Calculated properties

Compound	Space group	Functional	Remark	Energy of mixing ΔE_mix (reference states: UN2 and WN2, both in space group Fm-3m) [meV/atom]
UWN4	P4/mmm	PET-OMat-S (machine-learned potential)	-	52.27
WU3N8	Pm-3m	DFT-PBEsol	doubtful: the cell and its end members may not have kept one structure	65.47